compound; symmetry; case; theory; strain energy Es [meV atom⁻¹]; ⟨σ∥⟩ (tension positive) [GPa]
SnBi4Te7; P-3m1; +1.2% biaxial strain in the (0001) plane; rev-vdW-DF2; 1.842; 0.719